DFT results

compound, space group, case, functional, remark, result
Ru(0001) with a 0.25 ML p(2×2) O overlayer in hcp hollow sites, -, "reaction H2 → H* + H* (dissociative adsorption), lateral cell area of 1.01 nm²", r2SCAN+rVV10, this method missed its lab check on barriers, forward reaction barrier from the adsorbed state 0.09 eV; relative energy of the transition state (zero = separated reactants) -0.61 eV; energy barrier of the reverse step 0.12 eV
a-SiO₂ with a surface OH coverage of 4.1 per nm², -, "reaction [CH3O3S]* + Mo(CO)6 → [CH3O3S]Mo(CO)5* + CO at a full inhibitor layer of methanesulfonic acid (bound by MeSO3H + OH* → CH3SO3* + H2O; 3.4 per nm²), slab cell with a surface area of 1.45 nm²", HSE06-D3(BJ)//r2SCAN+rVV10, not checked against measurements; one patch of a glass that a learned potential made; the slab has a lower form, "ΔETS (vs. separated reactants) 0.87 eV; transition-state energy relative to the adsorbed state 1.55 eV; reaction energy with the products still adsorbed, referenced to the separated reactants 0.41 eV; energy of the separated products relative to the separated reactants 0.63 eV"
P(NH₂)₃ → P(NH₂)₂ + NH₂ (gas phase), -, -, ωB97M-V//ωB97X-D3(BJ), not checked against measurements, bond dissociation energy at 0 K 3.54 eV
Mo, Im-3m, "S trapped at a vacancy, S next to 13 Mo, including the vacancy's formation, S taken from H2S with release of H2", r2SCAN, not checked against measurements, solution energy without ZPE correction 1.61 eV; E_sol (with ZPE) 1.50 eV